Compound	Case	Theory	Remark	Result
bare AlSb(110) surface	neutral Ge atom on Al's site, 1.61 nm² cell	RPBE//r²SCAN+rVV10	r2SCAN+rVV10 missed its lab check	segregation energy from the sixth atomic layer to the top atomic layer (negative if favourable) -0.57 eV; segregation energy from the sixth atomic layer to the third atomic layer (negative if favourable) -0.19 eV; segregation energy from the sixth atomic layer to the fourth atomic layer (negative if favourable) -0.03 eV
shorted capacitor of wurtzite Al0.67Sc0.33N (0001) on Pt(111) and under Ti(0001)	8 cation planes thick, ordered alloy with zigzag chains of the rarer cation, fcc Pt and hcp Ti strained to fit the film, single domain, polarized away from the top interface	TASK on r²SCAN+rVV10 geometries	not checked against measurements; an electrode reconstructed; an interface reacted	out-of-plane electric field in the film (negative if it opposes the polarization) 7.8 MV/cm
initially bare Si(100), with buckled dimers (p(2×2)), after adding 13.5 F per nm²	one impact of a neutral 25 eV Ne atom, incident along the normal, aimed at a point 0.1 Å from the highest Si atom, on a line that passes 1.30 Å from F 0.8 Å above the top and 1.50 Å from F 0.6 Å above the top, slab at 0 K, depths below the host's highest atom, negative above it	r²SCAN molecular dynamics	one trajectory, not a mean	distance from the projectile to its nearest atom (at 0.8 fs) 2.83 Å; distance from the projectile to its nearest atom (at 5 fs) 2.27 Å; distance from the projectile to its nearest atom (at 9.3 fs) 1.79 Å; distance from the projectile to its nearest atom (at 14.1 fs) 1.38 Å; distance from the projectile to its nearest atom (at 17.6 fs) 1.20 Å; distance from the projectile to its nearest atom (at 24.9 fs) 1.87 Å
[CeCl2(OH)(H2O)4]+ (solvent: water)	pentagonal bipyramidal, singlet	ωB97M-V/SMD//B3LYP-D4 with no outer waters	-	lowest Wiberg bond order from Ce to Cl 0.86; highest Wiberg bond order from Ce to Cl 0.96; Wiberg bond order from Ce to hydroxide 1.32; lowest Wiberg bond order from Ce to water 0.35; highest Wiberg bond order from Ce to water 0.39